formula; space group; case; theory; result
trigonal Bi₄GeSe₇; P3̄m1, No. 164; electron carriers; HSE06+SOC; "Seebeck coefficient at 300 K (doping 1e+18 per cm³) -260 μV/K; Seebeck coefficient at 300 K (doping 1e+19 per cm³) -108 μV/K; Seebeck coefficient at 300 K (doping 1e+20 per cm³) -34 μV/K"
La(CN2)F; Cmcm; holes; r²SCAN+SOC; "Seebeck coefficient at 300 K (doping 1e+18 per cm³) 496 μV/K; Seebeck coefficient at 300 K (doping 1e+19 per cm³) 300 μV/K; Seebeck coefficient at 300 K (doping 1e+20 per cm³) 126 μV/K; Seebeck coefficient at 300 K (doping 1e+21 per cm³) 35 μV/K"
trigonal CaZn₂N₂; P3̄m1, No. 164; positive charge carriers (holes); HSE06+SOC; "Seebeck coefficient at 300 K (doping 1e+18 per cm³) 526 μV/K; Seebeck coefficient at 300 K (doping 1e+19 per cm³) 330 μV/K; Seebeck coefficient at 300 K (doping 1e+20 per cm³) 149 μV/K; Seebeck coefficient at 300 K (doping 1e+21 per cm³) 60 μV/K"
tetragonal Cu₄HfS₄; I4̄2m, No. 121; electron carriers; HSE06+SOC; "Seebeck coefficient at 300 K (doping 1e+18 per cm³) -510 μV/K; Seebeck coefficient at 300 K (doping 1e+19 per cm³) -314 μV/K; Seebeck coefficient at 300 K (doping 1e+20 per cm³) -138 μV/K; Seebeck coefficient at 300 K (doping 1e+21 per cm³) -40 μV/K"